CdI2-type SiS2 (P-3m1), at 4 GPa | M06-2X | computed VBM–CBM gap: 4.39 eV